| crystal | symmetry | theory | remark | energy of mixing from ScPdAgZn and ScCoAgZn in the F-43m structure [meV/atom] |
|---|---|---|---|---|
| orthorhombic Sc3CoPd2Ag3Zn3 | Imm2 | r2SCAN+rVV10 | doubtful: it includes the strain energy of another functional's geometry | -2.849 |